Q: What does hybrid DFT (HSE06) give for Se incorporated on the S sublattice in trigonal CsCu3S2 in P-3m1, No. 164 (on 1 of 12 sublattice sites)?
A: The computed width of the largest electronic gap close to EF is 2.849 eV and the computed electronic gap between occupied and empty levels is 2.849 eV.

Q: What does DFT (r2SCAN) give for Cr incorporated on the Mn sublattice (site 2 of 2) in triclinic manganese antimony telluride in P-1, No. 2 (on 1 of 4 sublattice sites) (remark: not the ground state)?
A: The net spin magnetisation per cell is 19 Bohr magnetons and the largest on-site spin moment is 4.258 Bohr magnetons.